## ZnSn2O5 (Cmcm), (001) surface, 5.2 Å film
DFT (PBE) results
mean distance to the closest neighbouring atom: 1.983 Å
slab thickness between the outermost nuclei: 3.898 Å
closest atom–atom distance: 1.917 Å